compound, space group, functional, result
Ba2Ni7F18, P-1, HSE, ε_∞ 2.44; refractive index 1.56; linear birefringence 0.020; R (below E_g) 0.048; clamped-ion polarisability 25.8 Å³ per formula unit
apatite-type Sr5(AsO4)3F, -, r²SCAN, ε_∞ 2.86; ionic contribution to the dielectric constant 6.70; refractive index 1.69; linear birefringence 0.004; R (below E_g) 0.066; clamped-ion polarisability 29.3 Å³ per formula unit
Pb2WO5, C2/m, HSE, ε_∞ 4.03; refractive index 2.01; linear birefringence 0.105; R (below E_g) 0.112; clamped-ion polarisability 16.9 Å³ per formula unit
Cu4ZrTe4, I-42m, HSE, ε_∞ 8.94; refractive index 2.99; linear birefringence 0.030; R (below E_g) 0.249; clamped-ion polarisability 38.1 Å³ per formula unit
orthorhombic Rb2SiAs2, "Ibam, orthorhombic", HSE, ε_∞ 5.37; refractive index 2.32; linear birefringence 0.513; R (below E_g) 0.158; clamped-ion polarisability 22.4 Å³ per formula unit
LaAgSnTe3, P21/m, r2SCAN and r2SCAN+rVV10, ε_∞ 12.6; ionic contribution to the dielectric constant 16.8; refractive index 3.55; linear birefringence 0.187; R (below E_g) 0.314; clamped-ion polarisability 35.8 Å³ per formula unit
SrCa5Te6, C2/m, r2SCAN and r2SCAN+rVV10, ε_∞ 5.84; ionic contribution to the dielectric constant 5.31; refractive index 2.42; linear birefringence 0.001; R (below E_g) 0.172; clamped-ion polarisability 58.0 Å³ per formula unit
monoclinic Ca5SeS4, "C2/m, monoclinic", r²SCAN, ε_∞ 4.69; ionic contribution to the dielectric constant 6.25; refractive index 2.17; linear birefringence 0.002; R (below E_g) 0.136; clamped-ion polarisability 31.2 Å³ per formula unit
triclinic La4Cu6MgS10, "P-1, triclinic", HSE, ε_∞ 7.22; refractive index 2.69; linear birefringence 0.069; R (below E_g) 0.209; clamped-ion polarisability 65.6 Å³ per formula unit
monoclinic Na3MnF6, "P2_1/c, monoclinic", r2SCAN+U and HSE06, ε_∞ 2.00; ionic contribution to the dielectric constant 4.59; refractive index 1.42; linear birefringence 0.038; R (below E_g) 0.030; clamped-ion polarisability 7.41 Å³ per formula unit
hexagonal Y2AgAuO4, "P-6m2, hexagonal", HSE, ε_∞ 4.47; refractive index 2.11; linear birefringence 0.085; R (below E_g) 0.128; clamped-ion polarisability 16.9 Å³ per formula unit
monoclinic Zn(IO3)(OH), "Cc, monoclinic", HSE, ε_∞ 3.14; refractive index 1.77; linear birefringence 0.086; R (below E_g) 0.078; clamped-ion polarisability 9.58 Å³ per formula unit
La2PtO4, Cmce, HSE, ε_∞ 5.31; refractive index 2.30; linear birefringence 0.325; R (below E_g) 0.156; clamped-ion polarisability 15.0 Å³ per formula unit
CuMoF6, P-1, PBEsol+U, ε_∞ 3.12; ionic contribution to the dielectric constant 4.06; refractive index 1.77; linear birefringence 0.226; R (below E_g) 0.077; clamped-ion polarisability 10.5 Å³ per formula unit
orthorhombic BaLa2Ti3O10, "Cmcm, orthorhombic", HSE, ε_∞ 4.57; refractive index 2.14; linear birefringence 0.077; R (below E_g) 0.131; clamped-ion polarisability 27.6 Å³ per formula unit
PbIn2S4, Pnma, HSE, ε_∞ 8.67; refractive index 2.94; linear birefringence 0.008; R (below E_g) 0.243; clamped-ion polarisability 27.1 Å³ per formula unit